DFT results

amorphous SiO2 with 4.1 Si-CH3 per nm², C atom (in a molecule with no bond to the surface; bonded to 2 H, N and C; one of 4 alike) of intact adsorbed Zr(NEtMe)4, coverage 0.69 per nm² | HSE06 ΔSCF on r2SCAN+rVV10 geometries (remark: its lab check passed, but had no case like this; one small patch, and a learned potential made the glass) | core-level C 1s binding energy (from the vacuum level of the adsorbate-free surface, calibrated to one measured line): 290.06 eV